DFT results

formula & space group & system & method & result \\
\hline
Al4Se3S & P3m1 & - & PBE+D3(BJ) & bulk modulus 31 GPa \\
rock-salt SiC & Fm-3m & +3% biaxial strain in the (001) plane & PBEsol+D3 & lowest optical phonon at the zone centre (negative if imaginary) 228.8 cm⁻¹ \\